Computed values

Co/Si-terminated CoSi2(110) with Cl in a subsurface interstitial position, 1.2 Cl/nm², most stable site at depth ≤ 2.15 Å by RPBE on rescaled rev-vdW-DF2 geometries (remark: the same calculation in rev-vdW-DF2 missed its lab check on pure metals; metastable, as a structure with a displaced host atom lies over 1 eV lower) -> absorption energy (Cl taken from gaseous HCl minus ½ H2, negative if exothermic) 5.78 eV, energy relative to Cl on the surface 6.45 eV